Calculated properties

| crystal | space group | method | calculated least direct gap [eV] | density [g/cm³] | energy above competing phases [meV/atom] |
|---|---|---|---|---|---|
| rhombohedral Bi2 S2 Te1 | R-3m, rhombohedral | HSE06+D3 | 1.77 | 7.40 | 93 |